First-principles data

Task: estimate the PET-OMat-S (machine-learned potential) result for Sr2NbSnO6 (I4/m).
Answer: minimum optical phonon frequency ω_min at the Γ point (imaginary modes negative) -81.84 cm-1

Task: estimate the optB88-vdW result for L12 MnNi3 (Pm-3m, No. 221) (uniaxial strain ε = +2% along [110]).
Answer: magnetization M 1.2 μB per atom
Measurements on unstrained MnNi3 (Cu3Au type, Pm-3m) find a saturation moment per atom of 1.1 μB (0 K, ordered state).